Calculated properties

V2Si (I4/mcm) (on the lattice of Mo2Si) was studied in PBEsol (remark: without LO-TO splitting), where its highest-frequency Γ mode without LO–TO splitting equals 470 cm^-1.
In5NAs3Sb (R3m) (at 2 GPa) was studied in PBEsol (remark: without LO-TO splitting), where its highest-frequency Γ mode without LO–TO splitting equals 505 cm^-1.
ZrMoW2N2 (Amm2) was studied in MACE-MPA-0 (machine-learned potential) (remark: without LO-TO splitting), where its highest-frequency Γ mode without LO–TO splitting equals 504 cm^-1.
Within r2SCAN, SrGa4 (I4/mmm) (remark: without LO-TO splitting) is found to have a highest-frequency Γ mode without LO–TO splitting of 226 cm^-1.
HgMg3Se4 (P-43m) was studied in r2SCAN (remark: without LO-TO splitting), where its highest-frequency Γ mode without LO–TO splitting equals 298 cm^-1.
Within r2SCAN, Co2HfGa (P4/mmm) (+1.5% biaxial strain in the (001) plane) (remark: without LO-TO splitting) is found to have a highest-frequency Γ mode without LO–TO splitting of 232 cm^-1.
Within AM05, AgInSn2 (P4/mmm) (+6.75% shear strain between [100] and [001]) (remark: without LO-TO splitting) is found to have a highest-frequency Γ mode without LO–TO splitting of 124 cm^-1.
Pb2ZnSSe2 (Imm2) was studied in r2SCAN (remark: without LO-TO splitting), where its highest-frequency Γ mode without LO–TO splitting equals 282 cm^-1.
Within MACE-MPA-0 (machine-learned potential), Ag10PtAu (Fmmm) (+3% biaxial strain in the (100) plane, other dimensions held) (remark: without LO-TO splitting) is found to have a highest-frequency Γ mode without LO–TO splitting of 135 cm^-1.
Within Stillinger-Weber (force field), Cd3Hg2Se5 (I-4m2) (+2% uniaxial strain along [100]) (remark: without LO-TO splitting) is found to have a highest-frequency Γ mode without LO–TO splitting of 254 cm^-1.
Within PET-MAD-S 1.6 (machine-learned potential), TiVPd2Si4 (P4/mmm) (remark: without LO-TO splitting) is found to have a highest-frequency Γ mode without LO–TO splitting of 335 cm^-1.
CdZn5S4Se2 (P3m1) (at 2 GPa) was studied in PBEsol (remark: without LO-TO splitting), where its highest-frequency Γ mode without LO–TO splitting equals 350 cm^-1.